{"compound": "Al₂SbAs", "space_group": "I4̄2d", "method": "r2SCAN+rVV10", "total magnetic moment per atom [Bohr magnetons per atom]": 0.00}
{"compound": "Bi₂Hf₅N₄", "space_group": "P3̄m1", "method": "r2SCAN+rVV10", "total magnetic moment per atom [Bohr magnetons per atom]": 0.00}
{"compound": "Fe₂Si₄O₁₁", "space_group": "P1̄", "method": "r2SCAN+U+rVV10", "total magnetic moment per atom [Bohr magnetons per atom]": 0.00}
{"compound": "KBa₄LaIn₄O₁₂", "space_group": "Cmmm", "method": "HSE06", "total magnetic moment per atom [Bohr magnetons per atom]": 0.00}